Simulation summary

At the PBEsol on HSE06 geometries level, W(Hf) in polar orthorhombic hafnia (Pca2₁, No. 29) (charge 0, spin 1, about C1 symmetry, nucleus: O with 1 W at 2.04 Å and 2 Hf at 2.13 to 2.14 Å, 2.04 Å from the atom with the most spin) (remark: the electron may be partly the host's own) shows an a_iso(¹⁷O) of 2.81 MHz, a ¹⁷O anisotropic hfi parameter (A∥ − a)/2 of 2.28 MHz, a ¹⁷O quadrupolar coupling constant CQ of 2.63 MHz and a spin density integrated over the atom's Voronoi cell of 0.084 electrons.
At the DD-PBE0 on HSE06 geometries level, Cr on Zr's site in monoclinic ZrO2 (P21/c) (charge -1, spin 3/2, about C1 symmetry, nucleus: O with 1 Cr at 2.09 Å and 3 Zr at 2.15 to 2.26 Å, 2.09 Å from the atom with the most spin) shows an a_iso(¹⁷O) of 2.16 MHz, a ¹⁷O anisotropic hfi parameter (A∥ − a)/2 of 0.80 MHz, a ¹⁷O quadrupolar coupling constant CQ of -1.87 MHz and a spin density integrated over the atom's Voronoi cell of 0.007 electrons.